First-principles data

Crystal, System, Theory, Remark, Energy relative to the bulk rutile (P42/mnm) phase without strain [meV per cation], Energy of the equally strained crystal that it was cut from relative to the bulk rutile (P42/mnm) phase without strain [meV per cation]
free-standing rutile (P42/mnm) TiO2(001) slab with 10 cation layers, "ε∥ = -2% (biaxial), no surface passivation", LDA on r2SCAN+rVV10 geometries, not checked against measurements; these methods wrongly put other TiO2 phases below rutile, 411.0, 9